We ran r2SCAN+rVV10 on aminated monoclinic HfO2(001), with 3.8 bridging NH2 and 3.8 bridging OH per nm², after replacing 3.8 NH2 per nm² by Cl (1.05 nm^2 surface supercell) (remark: the starting surface has a lower form) and found that its broken back-bond count per simulation cell is 0.0.